First-principles data

- ordered Hf0.75Zr0.25O2 in P-1, neutral Hf vacancy, site 2i at 0.22 0.21 0.48, Hf-rich: r2SCAN formation energy 15.37 eV